Calculated properties

Within r²SCAN, a Ge dopant on a Ga site (Ge_Ga) in InMn2GaO6 (space group R3) (1 in 4) is found to have a lattice parameter a of 5.133 Å, a c lattice constant of 14.05 Å, an average bond length at the dopant site (6 nearest neighbors) of 1.924 Å and a change in average atomic volume of 0.487 %.
Ba4MgSn (space group P4/mmm) was studied in r²SCAN, where its lattice parameter a equals 4.346 Å, its c lattice constant equals 15.60 Å, its D_calc equals 3.902 g/cm^3, its mean nearest-neighbour (NN) spacing equals 3.670 Å and its mean Sn–neighbor distance (8 nearest neighbors) equals 3.609 Å.
Within r²SCAN, Sn3Ge3Si10 (space group Cm) is found to have a lattice parameter a of 14.99 Å, a cell parameter along the b axis of 3.999 Å and a c lattice constant of 13.87 Å.
Ta substituting for Ti in Ti2ZnN (space group P63/mmc) (1 in 16) was studied in r²SCAN, where its lattice parameter a equals 3.007 Å, its c lattice constant equals 13.33 Å, its average bond length at the dopant site (3 nearest neighbors) equals 2.124 Å and its change in average atomic volume equals 0.325 %.